Simulation summary

- Hf6ON (R-3), temperature: 1000, mass of: Hf, mass: 16.0: Boltzmann equation in r2SCAN, with Hf's mass set to 16 average phonon linewidth-to-frequency ratio at 1000 K from the r2SCAN Boltzmann transport equation with the mass of one element modified 1.60 %, relative coherence contribution to the lattice thermal conductivity at 1000 K (BTE, r2SCAN, one element's mass changed) 7.00 %, 4-phonon to total scattering rate ratio τ_4ph⁻¹/τ_tot⁻¹ for heat-carrying modes with one element's mass rescaled (phonon BTE, r2SCAN, 1000 K) 12.0 %, κ-weighted median phonon MFP at 1000 K with mass substitution on one element (Boltzmann transport, r2SCAN meta-GGA) 9.2 nm